Calculated properties

compound, space group, system, theory, remark, calculated band gap [eV], experiment
Ge1 Ni2 P1 Y1, I4mm, -, HSE12s, -, 0.00, -
Ga1 In3 S1 Se1 Te2, Cm, sheared by +4.5% between the [001] and [010] axes, DD-RSH-CAM, -, 1.48, -
Ag2 Ge1 S2 Se2 Zn1, Fmm2, -, mBJ, -, 1.06, -
Sb4 Se3, R-3m, "ε_[1-100] = -2%, uniaxial", optPBE-vdW, -, 0.00, -
Al3 As1 P1 Sb1, C222, "ε_[010] = -1%, uniaxial", optB88-vdW, -, 1.06, -
Pb4 S4 Se1 Sn1, R-3m, (0001) plane strained biaxially by -2%, r2SCAN+rVV10+SOC, -, 0.00, -
H8 Pd1 Pt1 Sr2, C2/m, -, DD-RSH-CAM, -, 3.03, -
As1 Cu1 Te1, P-3m1, -, HISS+SOC, -, 0.00, -
RuPd2NiGe2, P-4m2, +1% uniaxial strain along [001], r2SCAN, -, 0.00, -
Al1 As1 P1 Sc1, P3m1, -, HSE06, -, 2.13, -
Ca5 O6 V1, C2/m, "ε_[010] = -1%, uniaxial", vdW-DF-C09, not the ground state, 0.54, -
CoZn2Al6, P-62m, -, HSE06, -, 0.00, -
IGZO (InGaZnO₄), R3m, sheared by +3% between the [0001] and [11-20] axes, r2SCAN, -, 1.71, unstrained InGaZnO4 (R-3m): band gap 3.5 eV (single crystal)
scheelite-type barium tungstate, -, -, HSE06, -, 6.23, -
germanium-III, -, sheared by +2.25% between the [110] and [001] axes, PBEsol, -, 0.36, -
Br4 Rb2 Se1, I4/mmm, (110) plane strained biaxially by -1%, evGW0@r2SCAN, -, 4.44, -
C1 Nb1 V1, R3m, -, HISS+SOC, -, 0.00, -
In3 Mo2 Sb1, Fmm2, -, HISS, -, 0.00, -
Cd1 Mg1 S7 Zn5, Cm, -, evGW0@r2SCAN, -, 3.47, -
Ac1 Rb1 Se1 Te1, R3m, -, r2SCAN+D3(BJ), -, 2.41, -
TiAuIn2, P4/mmm, -1.2% uniaxial strain along [001], HSE12s+SOC, -, 0.00, -
F1 Pr1 Se1, P4/nmm, -, mBEEF, -, 0.22, -
Nb1 Si6 V1 W1, Fmm2, -, r2SCAN, -, 0.00, -
TiSiO4, I-4m2, -, DD-RSH-CAM, -, 5.04, -